SrAg2PtGe (space group I4mm) | PET-OMat-S (machine-learned potential) | lowest optical phonon frequency at Γ (imaginary shown as negative) 65.47 cm-1
La2InTe (space group P4/mmm) | HISS | calculated band gap E_g 0.00 eV
AuZnIn (space group F-43m) | HSE06 | mean density of states in a window of roughly ±0.2 eV centred on E_F 0.298 states/eV per atom | ⟨v_F⟩ 14.34 10⁵ m/s | polycrystalline shear modulus in the Voigt-Reuss-Hill approximation 14.71 GPa | Hill-averaged Young's modulus 41.56 GPa | elastic constant C11 94.21 GPa | elastic constant C12 71.36 GPa
Sc3SiTeSe (space group Imm2) | r²SCAN+SOC | mean density of states in a window of roughly ±0.4 eV centred on E_F 0.377 states/eV per atom | alloy formation enthalpy from the Immm parent compounds Sc3SiSe2 and Sc3SiTe2 21.85 meV atom⁻¹
Pd2Ni3Sn2 (space group R-3m) | HISS+SOC | mean atomic volume 14.3 Å³/atom
CsLiZn2P2 (space group P-3m1) | PBEsol on HSE06 bands + spin-orbit coupling | isotropic average of the electron mobility at T = 300 K 14.19 cm²/(V s) | electron mobility perpendicular to the c axis at 300 K 19.85 cm²/(V s) | electron mobility along the c axis at 300 K 2.860 cm²/(V s) | directionally averaged hole mobility at 300 K 43.62 cm²/(V s) | hole mobility within the (001) plane at 300 K 63.13 cm²/(V s) | out-of-plane (c-axis) hole mobility at 300 K 4.580 cm²/(V s)
SrLuAuSTe2 (space group Cmcm) | HSE06 | calculated band gap E_g 1.50 eV
Hg2STe (space group P-4m2), +1% biaxial strain in the (001) plane | r2SCAN (remark: without LO-TO splitting) | highest Γ-point phonon frequency 204 cm-1
ordered Hg0.4Zn0.6Se0.8Te0.2 (space group R3m), -0.5% equibiaxial strain in (0001) | HSE06 | calculated band gap E_g 0.64 eV
LaYPt2 (space group Amm2), +1.6% equibiaxial strain in (001) | r2SCAN | mean density of states in a window of roughly ±0.2 eV centred on E_F 0.640 states/eV per atom | ⟨v_F⟩ 4.914 10⁵ m/s | strain energy E_s 4.715 meV atom⁻¹ | mean biaxial stress (tension positive) 1.934 GPa
Ca2SnTe3 (space group Immm), under uniaxial strain of -2% in the [010] direction | PET-OMAD-S (machine-learned potential) | strain energy E_s 4.432 meV atom⁻¹ | uniaxial stress (tension positive) -2.348 GPa
WTaGe2Si2 (space group Cm) | r2SCAN | avg. NN distance at the Ta site (10 neighbors) 2.709 Å